Calculated properties

Task: estimate the LDA result for a neutral Ag-on-Al antisite in Sc4Ag2ZnAl [R-3m] (32-atom cell).
Answer: density of states within about 0.4 eV of the Fermi energy 0.979 states/eV per atom

Q: What does HSE give for the neutral rhodium vacancy in PtRh2MgB [#123] (30-atom simulation cell)?
A: The density of states within about 0.4 eV of the Fermi energy is 0.430 states/eV per atom.

Q: What does HSE12s give for CoCrB [#69]?
A: The density of states within about 0.4 eV of the Fermi energy is 0.229 states/eV per atom, the spin polarization near EF is 3.22 % and the max. atomic spin moment ms is 2.837 μ_B.

Q: What does r²SCAN+D3(BJ) give for copper incorporated on the zinc sublattice in ZnMgSr [#187] (1 out of 12)?
A: The density of states within about 0.4 eV of the Fermi energy is 0.700 states/eV per atom.

Q: What does WC give for PdHf2Ge2 [#127]?
A: The density of states within about 0.4 eV of the Fermi energy is 0.403 states/eV per atom.

Q: What does HSE give for the neutral yttrium vacancy in AlZnY2 [#225] (32-atom simulation cell)?
A: The density of states within about 0.4 eV of the Fermi energy is 0.528 states/eV per atom.

Task: estimate the HSE result for arsenic incorporated on the nitrogen sublattice in Sc3GeN2 [#194] (1 out of 12).
Answer: density of states within about 0.4 eV of the Fermi energy 0.164 states/eV per atom

Q: What does GGA-PBEsol give for Y8Ge3TeSe4 [#166]?
A: The density of states within about 0.4 eV of the Fermi energy is 0.263 states/eV per atom.

Task: estimate the HSE result for the neutral indium vacancy in InNi5P [#123] (28-atom simulation cell).
Answer: density of states within about 0.4 eV of the Fermi energy 0.425 states/eV per atom

Q: What does rVV10 give for the neutral platinum vacancy (site 2 of 2) in Pt2TaS3Se3 [#156] (36-atom simulation cell)?
A: The density of states within about 0.4 eV of the Fermi energy is 0.360 states/eV per atom.

Task: estimate the r²SCAN+SOC result for a neutral niobium-on-hafnium antisite (site 2 of 2) in NbZrHf2N4 [#25] (32-atom simulation cell).
Answer: density of states within about 0.4 eV of the Fermi energy 0.314 states/eV per atom

Task: estimate the WC result for In6Pt [#123].
Answer: density of states within about 0.4 eV of the Fermi energy 0.476 states/eV per atom

Q: What does TM give for TaTiMn4Al2 [P4/mmm] (remark: doubtful)?
A: The density of states within about 0.4 eV of the Fermi energy is 0.640 states/eV per atom, the spin polarization near EF is -89.74 % and the max. atomic spin moment ms is 1.492 μ_B.

Q: What does GGA-PBEsol give for Sn substituting for Ni in KNa2NiO2 [I4/mmm] (1 in 5)?
A: The density of states within about 0.4 eV of the Fermi energy is 0.417 states/eV per atom, the spin polarization near EF is -79.43 % and the max. atomic spin moment ms is 0.806 μ_B.

Q: What does r²SCAN give for Sn2Mg5 [#15]?
A: The density of states within about 0.4 eV of the Fermi energy is 0.354 states/eV per atom.

Q: What does r²SCAN+D3(BJ)+SOC give for a neutral Al-on-Mg antisite (10-fold site) in BaMg8Al4 [I4/mmm] (52-atom cell)?
A: The density of states within about 0.4 eV of the Fermi energy is 0.367 states/eV per atom.

Q: What does r²SCAN give for Ru3CoEu2Si4 [#21]?
A: The density of states within about 0.4 eV of the Fermi energy is 1.229 states/eV per atom, the spin polarization near EF is 64.26 %, the Voigt–Reuss–Hill shear modulus is 77.86 GPa, the Young's modulus E in the Hill approximation is 189.8 GPa, the frequency of the highest optical mode at Γ in the computed cell is 413.7 cm^-1 and the max. atomic spin moment ms is 6.745 μ_B.

Q: What does HSE give for palladium incorporated on the germanium sublattice in A15 Cr3Ge (25% Pd-doped)?
A: The density of states within about 0.4 eV of the Fermi energy is 0.505 states/eV per atom.

Q: What does GGA-PBEsol give for Ge6C [#160]?
A: The density of states within about 0.4 eV of the Fermi energy is 0.122 states/eV per atom.

Q: What does GGA-PBEsol give for scandium incorporated on the platinum sublattice in In3Pt2 [#164] (1 out of 12)?
A: The density of states within about 0.4 eV of the Fermi energy is 0.308 states/eV per atom.

Q: What does GGA-PBEsol give for a neutral Ni vacancy in Fe7Ni [I4/mmm] (32-atom cell)?
A: The density of states within about 0.4 eV of the Fermi energy is 1.105 states/eV per atom, the spin polarization near EF is 0.74 %, the net spin magnetisation per cell is 66.47 μ_B and the max. atomic spin moment ms is 2.464 μ_B.

Task: estimate the LAK result for MgTiCu4 [P4/mmm].
Answer: density of states within about 0.4 eV of the Fermi energy 0.435 states/eV per atom, spin polarization near EF 15.01 % and max. atomic spin moment ms 0.418 μ_B

Task: estimate the HSE result for a neutral silver-on-aluminum antisite (next to 2 Ag and 10 Cu) in Al3Cu7Ag2 [#44] (36-atom simulation cell).
Answer: density of states within about 0.4 eV of the Fermi energy 0.237 states/eV per atom

Task: estimate the GGA-PBEsol result for WNb3 [#123].
Answer: density of states within about 0.4 eV of the Fermi energy 1.079 states/eV per atom